At the DFT (r2SCAN) level, hafnium zirconium indium nitride (HfZrInN) in P2/c ((2+2) SL) shows an average volume per atom of 17.1 A^3/atom.

At the hybrid DFT (HSE06) level, K2AlRhSeS3 in Cm (1 + 1 superlattice) shows an average volume per atom of 21.0 A^3/atom.

At the PET-OMAD-S (machine-learned potential) level, MgCdSe2 in P4/mmm shows an average volume per atom of 21.5 A^3/atom.

At the hybrid DFT (HSE06) level, InAl2GaP2Sb2 in P1 shows an average volume per atom of 25.6 A^3/atom.